Calculations on the (010) surface of AgAuTe4 (P2/c) with PET-MAD yield an adsorption energy of whole H2O by a learned potential, which relaxed the structures of -0.29 eV. Calculations on the (01-12) face of Mn3WO6 (R-3) with PET-MAD yield an adsorption energy of whole H2O by a learned potential, which relaxed the structures of -1.62 eV. With PET-MAD, we obtain for the (010) face of Ti3V3Ge5 (C2/m) an adsorption energy of whole H2O by a learned potential, which relaxed the structures of -1.05 eV. With PET-MAD, we obtain for the (111) face of auricupride (Cu3Au) an adsorption energy of whole H2O by a learned potential, which relaxed the structures of -0.37 eV.